Computed values

With transition-state theory on r²SCAN+rVV10, we obtain for the reaction [C6H13S]* + Ru(tmm)(CO)3 → [C6H13S]Ru(tmm)(CO)2* + CO (Ru(tmm)(CO)3 = tricarbonyl(trimethylenemethane)ruthenium) at a full inhibitor layer of hexanethiol (bound by HexSH → C6H13S* + ½ H2; 5.7 per nm²) on clean Ru(0001) (1.57 nm² supercell, gas pressure 10 Pa) (remark: not checked against measurements; a higher saddle may lie on the way; a spectator ligand has slipped on or left its metal; from a constrained structure, not a true saddle; with estimated vibrations) a log10 of the net rate per site in s⁻¹, ignoring competing reactions (150 °C) of -26.1, a log10 of the net rate per site in s⁻¹, ignoring competing reactions (250 °C) of -21.7 and a log10 of the net rate per site in s⁻¹, ignoring competing reactions (350 °C) of -18.5. Calculations on bis(ethylcyclopentadienyl)ruthenium adsorbed on a full inhibitor layer of benzoic acid (bound by PhCOOH + OH* → C7H5O2* + H2O; 0.7 per nm²) on methylated amorphous SiO$_{2}$ with 2.8 × 10¹⁴ Si-CH$_{3}$/cm² and 1.4 × 10¹⁴ OH/cm² (SiOCH model) (surface cell area 1.45 nm²) with r²SCAN+rVV10 (remark: not checked against measurements; one patch of a glass that a learned potential made; the slab may have a lower form) yield a molecular adsorption energy (negative if bound) of -0.80 eV. With HSE06 on r²SCAN geometries, we obtain for a Zn atom (neighbours O at 1.89, 1.95, 1.97 and 1.99 Å; nearest metal In at 2.88 Å; 6.0 Å from the defect) at an O vacancy holding one H (charge 0; as H on metal; the missing O was bonded to 1 Ga and 3 Zn; nearest metals Zn at 1.5 Å, Ga at 2.1 Å, Zn at 2.6 Å, Zn at 3.1 Å and Ga at 3.2 Å) in amorphous indium gallium zinc oxide with an atomic ratio of In:Ga:Zn = 1:3:6 (remark: a learned potential made the glass; this form is never the stable one in HSE06) a net s spin on the atom (in its PAW sphere) of 0.002 electrons, a net p spin on the atom (in its PAW sphere) of 0.003 electrons and a net d spin on the atom (in its PAW sphere) of 0.001 electrons. Calculations on an O atom (neighbours Zn at 1.95 Å (which has 3 O), Zn at 2.06 Å (4 O), In at 2.14 Å (6 O), In at 2.14 Å (5 O); 2.73 Å from the defect) at an O vacancy (charge +1; the missing O was bonded to 2 In, 1 Ga and 1 Zn; nearest metals Ga at 1.7 Å, Zn at 2.0 Å, In at 2.5 Å, In at 2.9 Å and Ga at 3.2 Å) in a-InGaZnO$_{4}$ (low density, 5.53 g/cc) with r2SCAN (remark: a learned potential made the glass; this form is never the stable one in HSE06) yield a net s spin on the atom (in its PAW sphere) of 0.006 electrons and a net p spin on the atom (in its PAW sphere) of 0.046 electrons. Calculations on polar orthorhombic Hf$_{0.5}$Zr$_{0.5}$O$_{2}$ with Ge substituting for 6.25% of the cations ((001)-oriented film at -3% epitaxial strain, biaxial, one Hf$_{15}$Zr$_{15}$Ge$_{2}$O$_{64}$ special quasirandom structure, uniform switching through the t-phase) with r²SCAN+rVV10 (remark: not checked against measurements) yield a switching barrier of 73.5 meV per formula unit, an energy of the reversed state relative to the start, with the dopants left in place of 12.0 meV per formula unit and a spontaneous polarization (half the charge switched along c) of 57.4 μC/cm². With harmonic transition-state theory on optB88-vdW//rev-vdW-DF2, we obtain for MoO(OH)(ads) → MoO$_{2}$(ads) + H(ads) on Si-terminated Mo$_{5}$Si$_{3}$(110) (remark: the same calculation in rev-vdW-DF2 missed its lab check on barriers) a log10 of the forward rate constant in s⁻¹ (200 °C) of 3.2, a log10 of the forward rate constant in s⁻¹ (300 °C) of 4.9, a log10 of the forward rate constant in s⁻¹ (400 °C) of 6.0 and a log10 of the backward rate constant in s⁻¹ (300 °C, per site at unit coverages) of 1.8. Calculations on a freestanding 0.58-nm-diameter nanowire oriented along the [0001] direction of cobalt (Co) (P6$_{3}$/mmc, no. 194) (10-atom repeat unit) with r²SCAN on rescaled PBEsol geometries (remark: a lower magnetic state may have been missed; another spin state competes) yield a largest atomic magnetic moment of 2.07 μB, a lowest atomic magnetic moment (negative if opposed to the largest) of 1.96 μB and a net sum of the atomic magnetic moments (per 10-atom cell) of 20.28 μB. With LAK on r²SCAN geometries, we obtain for a Ga atom (bonded to 4 O at 1.86 to 1.94 Å) in amorphous indium gallium zinc oxide with an atomic ratio of In:Ga:Zn = 1:1:2 (pristine, quenched model 3) (remark: such values missed their lab check; a learned potential made the glass) a quadrupole coupling C_Q of ⁷¹Ga of -15.6 MHz. With PBEsol on r²SCAN geometries, we obtain for the recoil ejection of GeCl from the surface of dimerized Si$_{0.5}$Ge$_{0.5}$(100) (2×1) with one Cl adsorbed on every dimer atom (kick along the outward normal to the group GeCl as a whole, which has 2 Ge-Ge and 1 Ge-Si bonds to the surface and whose Ge lies 2.05 Å below the highest atom, 1.22 nm² cell at 0 K) (remark: not checked against measurements) a frozen-atom removal energy (to take neutral GeCl far away with every atom frozen) of 5.00 eV. Calculations on a Si atom (bonded to 1 H at 1.54 Å and 3 Si at 2.35 to 2.37 Å; bonded to the added H; 1.5 Å into the Si0.75Ge0.25 from the interface) at interstitial H (charge -1; 0.5 Å into the Si0.75Ge0.25 from the interface) in a stack of SiO$_{2}$/Si$_{0.75}$Ge$_{0.25}$(001) strained to Si with r²SCAN ΔSCF on HSE06 geometries (remark: atoms' shifts narrowly missed their lab check; one small model of the interface; the alloy is an ordered stand-in; the frozen core made Si's shifts 12% too large in test molecules) yield a core-level Si 2p binding-energy shift (relative to the mean line inside the Si0.75Ge0.25 without the defect) of -0.50 eV. Calculations on the elementary step Al(CH$_{3}$)$_{2}$* + * → Al(CH$_{3}$)* + CH$_{3}$* on Mo(110) with harmonic transition-state theory on RPBE//rev-vdW-DF2 (remark: no saddle, as the path falls straight to the products) yield a log10 of the forward rate constant in s⁻¹ (200 °C) of 11.5, a log10 of the forward rate constant in s⁻¹ (300 °C) of 11.6, a log10 of the forward rate constant in s⁻¹ (400 °C) of 11.6 and a log10 of the backward rate constant in s⁻¹ (300 °C, per site at unit coverages) of 6.4. With B2GP-PLYP-D3(BJ)//ωB97X-D3(BJ), we obtain for dissociative electron attachment to gas-phase RuCl(CO)$_{4}$ yielding Ru(CO)$_{4}$⁻ + Cl (remark: not checked against measurements) a thermochemical threshold energy at 0 K of 0.64 eV. With LAK + defect scattering theory, we obtain for off-center Ta_Co in cobalt disilicide (CoSi$_{2}$) (Fm$\bar{3}$m, no. 225) (remark: not checked against measurements) a residual resistivity in the dilute limit of 19.0 μΩ cm per at.%. Calculations on a surface O atom (bonded to Hf, and to Hf of the adsorbate; level with the adsorbate-free surface's top heavy atom) beside the adsorbed product of the step O-H* + HfCl4 → O-HfCl3* + HCl on amorphous HfO$_{2}$ surface at a coverage of 6.7 OH per nm² (coverage 0.84 × 10¹⁴ cm⁻²) with HSE06 ΔSCF on r²SCAN+rVV10 geometries (remark: its lab check passed, but had no case like this; one small patch, and a learned potential made the glass; the product may have lower forms) yield a core-level O 1s binding energy (from the vacuum level of the adsorbate-free surface, calibrated to one measured line) of 534.68 eV and a core-level O 1s binding-energy shift (relative to the substrate's own line) of 0.33 eV. Calculations on monoclinic (P21/c) HfO2 with Al on 6.25% of the cation sites and Ta on 6.25% of the cation sites (stress-free, one quasi-random Hf28Al2Ta2O64 cell) with LDA yield a mean static permittivity (at fixed strain) of 18.0, a lowest principal static permittivity (at fixed strain) of 14.8, a middle principal static permittivity (at fixed strain) of 18.8 and a highest principal static permittivity (at fixed strain) of 20.4. With HSE06 ΔSCF, we obtain for an N atom (bonded to 2 Al at 1.91 Å and 2 Ga at 1.96 to 1.97 Å; 6.1 Å into the Al0.5Ga0.5N from the interface at the Ga face (0001) of GaN) in a stack of pseudomorphic Al0.5Ga0.5N on GaN(0001) (remark: atoms' shifts narrowly missed their lab check; one small model of the interface; the alloy is an ordered stand-in; includes this model's interface dipole) a core-level N 1s binding-energy shift (relative to the mean line inside the GaN) of -0.07 eV.